GGA-PBEsol run on (11-20)-oriented Ti2AlN surface (P63/mmc, #194), 4.4 Å film finished: surface energy = 2.4 J/m²
HSE06@PBE run on 3R-MoSe2, two-dimensional structure, 4 layers finished: calculated smallest direct gap = 1.938 eV [measured: bulk MoSe2 (P63/mmc): smallest direct gap 1.55 eV (single crystal, 300 K, A exciton transition energy, exciton binding not added, piezoreflectance)]
vdW-DF-cx run on TiCuSb (P63/mmc, #194), Hf-for-Ti substitution, 1 in 12 (remark: doubtful: it includes the strain energy of another functional's geometry) finished: substitution energy = 0.0 eV
HSE run on Si3GeSn2 (Imm2) finished: calculated smallest direct gap = 0.749 eV
GGA-PBE run on (010)-oriented TiTaAl6 surface (C2/m, #12), 5.7 Å film finished: work function = 4.1 eV
GGA-PBE run on ZrGa3 (C2/m) finished: lattice constant a = 5.643 Å, lattice constant b = 5.643 Å, lattice constant c = 9.229 Å
GGA-PBE run on (11-20)-oriented O3-NaFeO2 surface, 9.2 Å film (remark: not the ground state) finished: ionization potential = 3.5 eV
GGA-PBE run on (001)-oriented TaW2 surface (Fmmm, #69), 6.7 Å film finished: surface energy = 3.5 J/m²
PET-OMat-S+D3(BJ) (machine-learned potential) run on 1T-HfSe2 (P-3m1), sheet, 1 layer finished: formation energy = -1.2 eV per atom
PET-MAD-S 1.6 (machine-learned potential) run on ZnSnTe2 (P4/mmm, #123) finished: volume = 28 Å³ per atom
GGA-PBE run on LuGaO3 (P3m1), Zr substituting for Lu, under -3.6% of biaxial strain in the (0001) plane (on the ordered crystal's own axes), 25% Zr (remark: doubtful) finished: net spin moment of the cell = 0.000 μB, largest spin moment on one atom = 0.000 μB
PBE+D3(BJ) run on HfSTe (C2/m, #12) finished: lattice constant a = 14.01 Å, lattice constant b = 3.694 Å, lattice constant c = 6.457 Å, density = 7.285 g/cm³, mean distance to the nearest neighbour = 2.649 Å, β of the conventional cell = 112.7 °
rev-vdW-DF2 run on BN (P-6m2), sheet, 2 layers finished: lowest optical phonon at the zone centre (negative if imaginary) = 31.72 cm⁻¹
optB88-vdW run on (110)-oriented PtAgCuZn surface (Pmm2, #25), 8.9 Å film (remark: doubtful: it includes the strain energy of another functional's geometry) finished: surface energy = 1.1 J/m²
HSE06@PBE run on (010)-oriented Ta2O5 surface (Cmmm, #65), 13.0 Å film finished: electron affinity = 4.0 eV [measured: Ta2O5 (phase not stated): electron affinity 3.3 eV]
LDA run on rock-salt HfN, neutral N vacancy, 32-atom cell, Hf-rich finished: formation energy = -0.4 eV